[LC-ωPBE-D3(BJ)/SMD//B3LYP-D4] the aqueous cleavage of the Sc-O bond of Sc(OH)2(H2O)-OSi(OH)3 (a cluster model of a silicate of Sc) by acid hydrolysis with H3O⁺, 3 further explicit waters, etchant at 1 mol/L, hydrolysis (remark: this method missed its lab check; includes the metal's uptake of water; the metal may hold too few waters; forms with a further bridge, which can be much lower, were left out): Gibbs energy change ΔG for forming the prereaction complex from the separated reactants at 25 °C = -71.1 kJ mol⁻¹, G(TS) − ΣG(isolated reactants) for Sc–O bond cleavage at 25 °C = -17.2 kJ mol⁻¹, relative Gibbs energy of the post-reaction complex (25 °C, separated reactants as zero) = -56.6 kJ mol⁻¹
[ωB97M-V/C-PCM//B3LYP-D4] reaction Si(OH)3-OGa(OH)2(H2O) + HF2⁻ (aqueous Si–O cleavage, Ga silicate cluster model), 3 further explicit waters, etchant at 1 mol/L, associative path (remark: this method missed its lab check; includes the metal's uptake of water; the metal may hold too few waters; forms with a further bridge, which can be much lower, were left out): Gibbs energy change ΔG for forming the prereaction complex from the separated reactants at 25 °C = -14.2 kJ mol⁻¹
[DLPNO-CCSD(T)/CBS//B3LYP-D4 plus ωB97M-V/SMD solvation] the aqueous cleavage of the Si-H bond of SiH(CH3)2-H (a cluster model of hydrogen-rich SiC or SiCO) by F⁻, 3 further explicit waters, etchant at 1 mol/L, associative path (remark: this method missed its lab check): Gibbs energy change ΔG for forming the prereaction complex from the separated reactants at 25 °C = 33.2 kJ mol⁻¹, relative Gibbs energy of TS1 (Si-F formation, 25 °C, separated reactants taken as zero) = 91.8 kJ mol⁻¹, relative Gibbs energy ΔG of INT2 (bond cleaved, incoming group bound to the central atom, 25 °C, separated reactants as zero) = 104.5 kJ mol⁻¹, Gibbs free energy of TS3 (H transfer) relative to the separated reactants at 25 °C = 111.5 kJ mol⁻¹, relative Gibbs energy of the post-reaction complex (25 °C, separated reactants as zero) = -7.6 kJ mol⁻¹
[ωB97M-V/SMD//B3LYP-D4] the aqueous oxidation of the Si-P bond of SiH2(OH)-PH2 (a cluster model of phosphorus-doped silicon) by H2O2 with F⁻, 3 further explicit waters, etchant at 1 mol/L, its parts already together, multistep oxidation (remark: this method missed its lab check): Gibbs energy change ΔG for forming the prereaction complex from the separated reactants at 25 °C = 10.3 kJ mol⁻¹, free energy of TS1 (Si–O formation with H transfer) relative to the isolated reactants at 25 °C = 54.5 kJ mol⁻¹, Gibbs free energy of the intermediate (adduct) relative to the separated reactants at 25 °C = 51.1 kJ mol⁻¹, relative Gibbs energy of transition state 2 (separated reactants = 0), P–O formation with Si–P and O–O cleavage and 2 H transfers, 25 °C = 81.3 kJ mol⁻¹, relative Gibbs energy of the post-reaction complex (25 °C, separated reactants as zero) = -402.7 kJ mol⁻¹